Calculated properties

When orthorhombic TlBr2 in Pnna, #52 is calculated with a calculation of effective masses (r2SCAN on HSE06's structure, without spin-orbit coupling), the electron DOS mass is 1.04 m_0, the valence-band DOS effective mass is 9.33 m_0, the mean hole effective mass m_h* is 8.19 m_0, the smallest splitting between the lowest and next conduction bands near the conduction band minimum is 0.05 eV, the effective electron mass m_n* in the direction of lowest mass is 0.75 m_0 and the largest principal value of the conduction-band effective mass tensor is 1.49 m_0.
We ran DD-r2SCANH with spin-orbit coupling on Cs3SCl in Pnma and found that its computed E_gap is 4.28 eV.
When CaBi2Te4 in R-3m is calculated with r2SCAN+rVV10, the frequency of the lowest-lying optic mode at the zone centre is 27 cm-1, the maximum phonon frequency ω_max at Γ (with NAC) is 221 cm-1 and the total (electronic + ionic) dielectric constant normal to the layers is 15.93.
When orthorhombic IrF4 in Fdd2, #43 is calculated with hybrid DFT (HSE06), the computed E_gap is 1.81 eV.
When orthorhombic Tm3Pd4Ge4 in Immm, #71 is calculated with DFT (r2SCAN), the intermediate principal plasma energy normalized to the largest is 0.84, the planar-surface α_s is 52 %, the T_vis (daylight, 10 nm thick film) is 28 %, the LSPR quality factor −ε′/ε″ (λ = 633 nm) is 0.00, the reflectivity at 633 nm is 45 % and the reflectance contrast between polarisations at 633 nm is 4 points.
When Ru3Rh in P63/mmc is calculated with DFT (r2SCAN), the bulk modulus B_0 is 328 GPa.
When hexagonal Ta2GeC(10-12) surface in P63/mmc, #194 is calculated with DFT (r2SCAN), the work function Φ is 4.02 eV.
When monoclinic NbSb3O8 in Pc, #7 is calculated with hybrid DFT (HSE06), the computed E_gap is 3.11 eV.
We ran DFT (r2SCAN) on Gd2Mo3O12 in P-421m and found that its frequency of the lowest-lying optic mode at the zone centre is 36 cm-1.
We ran r2SCAN+U on triclinic Ga2V4O11 in P-1, #2 and found that its bulk modulus B_0 is 209 GPa.
When MgZn4O5 in P3m1 is calculated with r2SCANh, the ε_s is 7.8.
When double perovskite Ca2ScNbO6(11-1) surface is calculated with DFT (r2SCAN), the E_surf is 1.34 J/m².
We ran r2SCANh on monoclinic ordered In0.5Ga1.5O3 in Cm, #8 and found that its ε_s is 10.5.
When HfSeI in Pmmn (scheme: MBD-FI, parts: layers) is calculated with HSE06+MBD-FI, the HSE06+MBD-FI exfoliation energy is 15.1 meV Å⁻².
We ran HSE06, of the electrons alone, at long wavelengths on rhombohedral ordered LiTa0.25Nb0.75O3 in R3, #146 and found that its refractive index anisotropy (Δn) is 0.048 and its index of refraction is 2.119.
When orthorhombic Lu2ZnN in Cmcm, #63 is calculated with Ziman's formula (on r2SCAN's electron-phonon coupling, with PBEsol's spin-orbit correction), the phonon-limited TCR at 300 K (r2SCAN, including any SOC correction) is 0.378 % per K.
We ran r2SCAN+rVV10 on triclinic CdBiAs in P1, #1 and found that its average volume per atom is 27.4 Å^3/atom.
We ran DFT (r2SCAN) on α-Na2PtO3 and found that its ρ_calc is 7.16 g/cm³, its energy relative to competing phases is 6 meV atom⁻¹ and its cohesive energy is 4.06 eV/atom.
When monoclinic Ti3Se4 in C2/m, #12 is calculated with DFT (r2SCAN) (remark: the magnetic order is undecided), the largest local moment is 0.77 μB, the μ_0M is 0.00 T and the unsigned degree of spin polarisation at E_F is 0.00 %.
When rhombohedral KYTe2 in R-3m, #166 is calculated with hybrid DFT (HSE06), the formation energy is -1.62 eV/atom.
When tetragonal ordered Ba0.5Ca0.5ZrO3 in I4mm, #107 is calculated with r2SCAN+rVV10, the ρ_calc is 5.23 g/cm³, the energy relative to competing phases is 84 meV atom⁻¹ and the cohesive energy is 6.92 eV/atom.
We ran DFT (r2SCAN) on orthorhombic Ti7Sn3H2 in Cmmm, #65 and found that its formation energy is -0.43 eV/atom.
We ran DFT (r2SCAN) on tetragonal ErMn2Si2 in I4/mmm, #139 and found that its formation energy is -0.64 eV/atom.
We ran DFT (r2SCAN) on tetragonal PaRhAl5(100) surface in P4/mmm, #123 and found that its E_surf is 1.67 J/m².